DFT results

formula; space group; system; method; theoretical bandgap energy [eV]
tetragonal O4 Ti1 V1; I-4m2; at 8 GPa; LAK; 0.00